Formula & Case & Method & Remark & Result \\
\hline
heavily aluminum-doped 3C-SiC (F-43m) with 1.56% carbon-site substitution (7.6×10²⁰ cm⁻³) & neutral dopants in a periodic supercell, undoped r2SCAN lattice parameters, without SOC & LAK on r²SCAN geometries & not checked against measurements & band velocity relative to the undoped band's (corrected for the array's band folding, valence band, at the level that one hole per dopant would reach) 0.86; Bloch character retained by the unfolded valence band at the energy to which one hole per dopant would empty it 80 %; share of the band on Al (valence band, at the level that one hole per dopant would reach) 0.5 %; share of the band on the replaced atom before doping (valence band, at the level that one hole per dopant would reach) 1.1 % \\
SnO2 (P42/mnm) with Cl on 2.08% of the O sites (1.1×10²¹ cm⁻³) & periodic array of neutral dopants, at the undoped r2SCAN lattice, site symmetry mm2, no spin-orbit coupling & TASK on r²SCAN geometries & not checked against measurements; another form is close in energy, and other methods may prefer it & relative band velocity at EF (doped/undoped, with the dopant-array band-folding correction) 1; Bloch spectral weight of the unfolded band at the Fermi level EF 96 %; Cl character of the band at the Fermi surface 1.5 %; Fermi-surface band character from the original atom on the dopant site, before substitution 0.9 % \\
SiGe (F-43m) with P on 3.7% of the Si sites (8.7×10²⁰ cm⁻³) & ordered alloy, periodic array of neutral dopants, at the undoped r2SCAN lattice, no spin-orbit coupling & TASK on r²SCAN geometries & not checked against measurements & relative band velocity at EF (doped/undoped, with the dopant-array band-folding correction) 0.96; Bloch spectral weight of the unfolded band at the Fermi level EF 93 %; P character of the band at the Fermi surface 7.5 %; Fermi-surface band character from the original atom on the dopant site, before substitution 1.7 % \\
Sn-doped Si (Fd-3m, 3.12 at.% substitutional Sn, 1.5×10²¹ cm⁻³) & neutral dopants in a periodic supercell, undoped r2SCAN lattice parameters, without SOC & HSE06 on r²SCAN geometries & not checked against measurements & conduction-band velocity normalised to the undoped value, after correction for supercell folding, at the energy to which one electron per dopant would fill the band 1.01; retained spectral weight (unfolded conduction band, at the level for 1 electron/dopant) 98 %; Sn-derived fraction of the conduction band (CB) at the nominal Fermi level for one electron per impurity 4.6 %; projected weight of the undoped conduction band on the atom to be replaced, at the level one electron per dopant would reach 3.1 % \\
P6₃mc phase of GaN with 2.08% of its gallium atoms replaced by silicon (9.2×10²⁰ cm⁻³) & neutral dopants in a periodic supercell, undoped r2SCAN lattice parameters, without SOC & TASK on r²SCAN geometries & not checked against measurements & relative band velocity at EF (doped/undoped, with the dopant-array band-folding correction) 0.99; Bloch spectral weight of the unfolded band at the Fermi level EF 99 %; Si character of the band at the Fermi surface 0.5 %; Fermi-surface band character from the original atom on the dopant site, before substitution 0.8 % \\
Sn-doped In₂O₃ (Ia-3, 9.5×10²⁰ cm⁻³, 3.12% of In sites substituted) & charge-neutral periodic doping, site bonded to 6 oxygen atoms, cell fixed to the undoped r2SCAN lattice, dopant site symmetry -3, no spin-orbit interaction & LAK on r²SCAN geometries & not checked against measurements; another form is close in energy, and other methods may prefer it & relative band velocity at EF (doped/undoped, with the dopant-array band-folding correction) 1; Bloch spectral weight of the unfolded band at the Fermi level EF 98 %; Sn character of the band at the Fermi surface 2.8 %; Fermi-surface band character from the original atom on the dopant site, before substitution 1.8 % \\
R3m-structured InGaZnO₄ with 4.9×10²⁰ Sn atoms per cubic centimeter in place of 4% of its Ga atoms & Ga and Zn on separate crystal planes, periodically arranged neutral dopants, cell fixed to the undoped r2SCAN one, spin-orbit interaction omitted & TASK on r²SCAN geometries & not checked against measurements & relative band velocity at EF (doped/undoped, with the dopant-array band-folding correction) 0.99; Bloch spectral weight of the unfolded band at the Fermi level EF 90 %; Sn character of the band at the Fermi surface 5.3 %; Fermi-surface band character from the original atom on the dopant site, before substitution 0.8 % \\
Si₃Ge (P-4m2) with a substitutional Al concentration of 7.5×10²⁰/cm³ (6.25% of Ge lattice sites) & periodically doped ordered alloy, neutral impurities, r2SCAN cell parameters from before doping, excluding SOC & TASK on r²SCAN geometries & not checked against measurements & relative band velocity at EF (doped/undoped, with the dopant-array band-folding correction) 0.98; Bloch spectral weight of the unfolded band at the Fermi level EF 93 %; Al character of the band at the Fermi surface 2.9 %; Fermi-surface band character from the original atom on the dopant site, before substitution 2.2 % \\
Ge-doped GaN (P63mc, 6.25% of Ga sites substituted, 2.7×10²¹ cm⁻³) & neutral dopants in a periodic supercell, undoped r2SCAN lattice parameters, without SOC & TASK on r²SCAN geometries & not checked against measurements & relative band velocity at EF (doped/undoped, with the dopant-array band-folding correction) 1; Bloch spectral weight of the unfolded band at the Fermi level EF 88 %; Ge character of the band at the Fermi surface 9.7 %; Fermi-surface band character from the original atom on the dopant site, before substitution 2.3 % \\
3C-SiC crystal (F-43m) with 3.0×10²¹ phosphorus atoms per cubic centimeter incorporated on 6.25% of its silicon sites & neutral dopants in a periodic supercell, undoped r2SCAN lattice parameters, without SOC & TASK on r²SCAN geometries & not checked against measurements & relative band velocity at EF (doped/undoped, with the dopant-array band-folding correction) 0.98; Bloch spectral weight of the unfolded band at the Fermi level EF 98 %; P character of the band at the Fermi surface 9.4 %; Fermi-surface band character from the original atom on the dopant site, before substitution 4.7 % \\
GaAs (space group F-43m) doped with 8.1×10²⁰ cm⁻³ Si occupying 3.7% of the As sublattice & neutral dopants in a periodic supercell, undoped r2SCAN lattice parameters, without SOC & HSE06 on r²SCAN geometries & not checked against measurements & relative band velocity at EF (doped/undoped, with the dopant-array band-folding correction) 1.02; Bloch spectral weight of the unfolded band at the Fermi level EF 92 %; Si character of the band at the Fermi surface 5.3 %; Fermi-surface band character from the original atom on the dopant site, before substitution 2.7 % \\
Ti-doped ZnO (P63mc, 6.25% of Zn sites substituted, 2.6×10²¹ cm⁻³) & neutral dopants in a periodic supercell, undoped r2SCAN lattice parameters, without SOC & HSE06 on r²SCAN geometries & not checked against measurements & relative band velocity at EF (doped/undoped, with the dopant-array band-folding correction) 1.01; Bloch spectral weight of the unfolded band at the Fermi level EF 94 %; Ti character of the band at the Fermi surface 3.4 %; Fermi-surface band character from the original atom on the dopant site, before substitution 2.7 % \\
Nb-doped 2H-WS₂ (P63/mmc) with 4.17% of W sites substituted (7.7×10²⁰ cm⁻³) & neutral dopants periodically arranged in the layered bulk, cell fixed to the undoped r2SCAN+rVV10 one, spin-orbit interaction omitted & r²SCAN on r²SCAN+rVV10 geometries & not checked against measurements & relative band velocity at EF (doped/undoped, with the dopant-array band-folding correction) 0.98; Bloch spectral weight of the unfolded band at the Fermi level EF 90 %; Nb character of the band at the Fermi surface 6.4 %; Fermi-surface band character from the original atom on the dopant site, before substitution 2.8 % \\
P63mc 4H-SiC with 1.56% substitution of Si by Te (7.6×10²⁰ cm⁻³) & ordered neutral h-site dopants, 4 C neighbors, undoped-host lattice (r2SCAN), site sym. 3m, w/o SOC & LAK on r²SCAN geometries & not checked against measurements; another form is close in energy, and other methods may prefer it & conduction-band velocity normalised to the undoped value, after correction for supercell folding, at the energy to which one electron per dopant would fill the band 0.94; retained spectral weight (unfolded conduction band, at the level for 1 electron/dopant) 78 %; Te-derived fraction of the conduction band (CB) at the nominal Fermi level for one electron per impurity 6.6 %; projected weight of the undoped conduction band on the atom to be replaced, at the level one electron per dopant would reach 1.2 % \\
Si₃Ge (P-4m2) with a substitutional As concentration of 3.8×10²⁰/cm³ (3.12% of Ge lattice sites) & periodically doped ordered alloy, neutral impurities, r2SCAN cell parameters from before doping, excluding SOC & r2SCAN & not checked against measurements & relative band velocity at EF (doped/undoped, with the dopant-array band-folding correction) 1.01; Bloch spectral weight of the unfolded band at the Fermi level EF 90 %; As character of the band at the Fermi surface 5.0 %; Fermi-surface band character from the original atom on the dopant site, before substitution 1.3 % \\
R3m-structured InGaZnO₄ with 7.7×10²⁰ Hf atoms per cubic centimeter in place of 6.25% of its Zn atoms & Ga and Zn on separate crystal planes, periodically arranged neutral dopants, cell fixed to the undoped r2SCAN one, spin-orbit interaction omitted & LAK on r²SCAN geometries & not checked against measurements & relative band velocity at EF (doped/undoped, with the dopant-array band-folding correction) 1; Bloch spectral weight of the unfolded band at the Fermi level EF 99 %; Hf character of the band at the Fermi surface 0.5 %; Fermi-surface band character from the original atom on the dopant site, before substitution 0.5 % \\
Si3Ge (P-4m2) with Te on 12.5% of the Ge sites (1.5×10²¹ cm⁻³) & ordered alloy, periodic array of neutral dopants, at the undoped r2SCAN lattice, no spin-orbit coupling & LAK on r²SCAN geometries & not checked against measurements; the mass is rough, as the band is strongly mixed & relative band velocity at EF (doped/undoped, with the dopant-array band-folding correction) 0.92 \\
InAs (space group F-43m) doped with 2.8×10²⁰ cm⁻³ Ge occupying 1.56% of the As sublattice & periodic doping, neutral charge state, lattice vectors held at pristine r2SCAN+rVV10 values, SOC off & TASK on r²SCAN geometries & not checked against measurements & relative band velocity at EF (doped/undoped, with the dopant-array band-folding correction) 0.94; Bloch spectral weight of the unfolded band at the Fermi level EF 84 %; Ge character of the band at the Fermi surface 6.7 %; Fermi-surface band character from the original atom on the dopant site, before substitution 1.2 % \\
Be-doped ZnO (P63mc, 6.25% of Zn sites substituted, 2.6×10²¹ cm⁻³) & neutral dopants in a periodic supercell, undoped r2SCAN lattice parameters, without SOC & LAK on r²SCAN geometries & not checked against measurements & conduction-band velocity normalised to the undoped value, after correction for supercell folding, at the energy to which one electron per dopant would fill the band 0.96; retained spectral weight (unfolded conduction band, at the level for 1 electron/dopant) 95 %; Be-derived fraction of the conduction band (CB) at the nominal Fermi level for one electron per impurity 1.1 %; projected weight of the undoped conduction band on the atom to be replaced, at the level one electron per dopant would reach 2.7 % \\
Sr-doped ZnO (P63mc, 2.78% of Zn sites substituted, 1.2×10²¹ cm⁻³) & neutral dopants in a periodic supercell, undoped r2SCAN lattice parameters, without SOC & TASK on r²SCAN geometries & not checked against measurements & conduction-band velocity normalised to the undoped value, after correction for supercell folding, at the energy to which one electron per dopant would fill the band 1; retained spectral weight (unfolded conduction band, at the level for 1 electron/dopant) 94 %; Sr-derived fraction of the conduction band (CB) at the nominal Fermi level for one electron per impurity 0.4 %; projected weight of the undoped conduction band on the atom to be replaced, at the level one electron per dopant would reach 1.2 % \\
ZnO (P63mc) with Zr on 2.78% of the Zn sites (1.2×10²¹ cm⁻³) & periodic array of neutral dopants, at the undoped r2SCAN lattice, no spin-orbit coupling & HSE06 on r²SCAN geometries & not checked against measurements & relative band velocity at EF (doped/undoped, with the dopant-array band-folding correction) 1.02; Bloch spectral weight of the unfolded band at the Fermi level EF 96 %; Zr character of the band at the Fermi surface 1.2 %; Fermi-surface band character from the original atom on the dopant site, before substitution 1.2 % \\
Al-doped Si (Fd-3m, 3.12 at.% substitutional Al, 1.5×10²¹ cm⁻³) & neutral dopants in a periodic supercell, undoped r2SCAN lattice parameters, without SOC & HSE06 on r²SCAN geometries & not checked against measurements & relative band velocity at EF (doped/undoped, with the dopant-array band-folding correction) 0.99; Bloch spectral weight of the unfolded band at the Fermi level EF 78 %; Al character of the band at the Fermi surface 6.6 %; Fermi-surface band character from the original atom on the dopant site, before substitution 3.1 % \\
phosphorus-doped 4H-SiC (P6_3mc) containing 1.3×10²¹ cm⁻³ of substitutional P_Si (2.78% of that sublattice) & r2SCAN cell dimensions of the dopant-free crystal, periodic neutral dopants, k site 4-fold coordinated by C, local point group 3m, spin-orbit effects excluded & r2SCAN & not checked against measurements; another form is close in energy, and other methods may prefer it & relative band velocity at EF (doped/undoped, with the dopant-array band-folding correction) 0.98; Bloch spectral weight of the unfolded band at the Fermi level EF 94 %; P character of the band at the Fermi surface 5.4 %; Fermi-surface band character from the original atom on the dopant site, before substitution 1.9 % \\
Si₃Ge (P-4m2) with a substitutional Ga concentration of 2.5×10²⁰/cm³ (2.08% of Ge lattice sites) & periodically doped ordered alloy, neutral impurities, r2SCAN cell parameters from before doping, excluding SOC & r2SCAN & not checked against measurements & relative band velocity at EF (doped/undoped, with the dopant-array band-folding correction) 0.99; Bloch spectral weight of the unfolded band at the Fermi level EF 95 %; Ga character of the band at the Fermi surface 2.2 %; Fermi-surface band character from the original atom on the dopant site, before substitution 0.7 % \\
InGaZnO4 (R3m) with Sb on 25% of the Zn sites (3.1×10²¹ cm⁻³) & crystal with Ga and Zn in separate layers, periodic array of neutral dopants, at the undoped r2SCAN lattice, site symmetry m, no spin-orbit coupling & HSE06 on r²SCAN geometries & not checked against measurements; the mass is rough, as the band is strongly mixed & relative band velocity at EF (doped/undoped, with the dopant-array band-folding correction) 0.87 \\
InAs (F-43m) with a substitutional boron concentration of 1.1×10²¹ cm⁻³ (6.25% of the indium sublattice) & periodic doping, neutral charge state, lattice vectors held at pristine r2SCAN+rVV10 values, SOC off & TASK on r²SCAN geometries & not checked against measurements & conduction-band velocity normalised to the undoped value, after correction for supercell folding, at the energy to which one electron per dopant would fill the band 0.95; retained spectral weight (unfolded conduction band, at the level for 1 electron/dopant) 83 %; B-derived fraction of the conduction band (CB) at the nominal Fermi level for one electron per impurity 4.8 %; projected weight of the undoped conduction band on the atom to be replaced, at the level one electron per dopant would reach 3.2 % \\
P42/mnm SnO₂ with [Br_O] = 1.1×10²¹ cm⁻³ (2.08% of O sites) & periodic array of neutral dopants, at the undoped r2SCAN lattice, site symmetry m, no spin-orbit coupling & r2SCAN & not checked against measurements; another form is close in energy, and other methods may prefer it & relative band velocity at EF (doped/undoped, with the dopant-array band-folding correction) 1; Bloch spectral weight of the unfolded band at the Fermi level EF 95 %; Br character of the band at the Fermi surface 1.7 %; Fermi-surface band character from the original atom on the dopant site, before substitution 1.0 % \\
3C-SiC crystal (F-43m) with 1.5×10²¹ boron atoms per cubic centimeter incorporated on 3.12% of its carbon sites & neutral dopants in a periodic supercell, undoped r2SCAN lattice parameters, without SOC & TASK on r²SCAN geometries & not checked against measurements; its carriers are neither clearly free nor bound & band velocity relative to the undoped band's (corrected for the array's band folding, valence band, at the level that one hole per dopant would reach) 0.97; Bloch character retained by the unfolded valence band at the energy to which one hole per dopant would empty it 62 %; share of the band on B (valence band, at the level that one hole per dopant would reach) 15 %; share of the band on the replaced atom before doping (valence band, at the level that one hole per dopant would reach) 2.3 % \\
P63mc 4H-SiC with 0.781% substitution of C by As (3.8×10²⁰ cm⁻³) & ordered neutral h-site dopants, 4 Si neighbors, undoped-host lattice (r2SCAN), site sym. 3m, w/o SOC & r2SCAN & not checked against measurements; another form is close in energy, and other methods may prefer it; the mass is rough, as the band is strongly mixed & relative band velocity at EF (doped/undoped, with the dopant-array band-folding correction) 0.97 \\
SiGe (space group F-43m) doped with 2.2×10²⁰ cm⁻³ Ga occupying 0.926% of the Si sublattice & periodically doped ordered alloy, neutral impurities, r2SCAN cell parameters from before doping, excluding SOC & LAK on r²SCAN geometries & not checked against measurements & relative band velocity at EF (doped/undoped, with the dopant-array band-folding correction) 0.98; Bloch spectral weight of the unfolded band at the Fermi level EF 92 %; Ga character of the band at the Fermi surface 2.2 %; Fermi-surface band character from the original atom on the dopant site, before substitution 0.4 % \\
SiGe (space group F-43m) doped with 3.7×10²⁰ cm⁻³ P occupying 1.56% of the Si sublattice & periodically doped ordered alloy, neutral impurities, r2SCAN cell parameters from before doping, excluding SOC & LAK on r²SCAN geometries & not checked against measurements & relative band velocity at EF (doped/undoped, with the dopant-array band-folding correction) 0.95; Bloch spectral weight of the unfolded band at the Fermi level EF 80 %; P character of the band at the Fermi surface 6.4 %; Fermi-surface band character from the original atom on the dopant site, before substitution 0.7 % \\
Sn-doped Ge (Fd-3m, 3.4×10²⁰ cm⁻³, 0.781 at.% substitutional Sn) & periodically doped with neutral impurities, r2SCAN cell parameters from before doping, excluding SOC, CB edge read at the L point & r2SCAN & not checked against measurements & conduction-band velocity normalised to the undoped value, after correction for supercell folding, at the energy to which one electron per dopant would fill the band 1; retained spectral weight (unfolded conduction band, at the level for 1 electron/dopant) 99 %; Sn-derived fraction of the conduction band (CB) at the nominal Fermi level for one electron per impurity 0.4 %; projected weight of the undoped conduction band on the atom to be replaced, at the level one electron per dopant would reach 0.8 % \\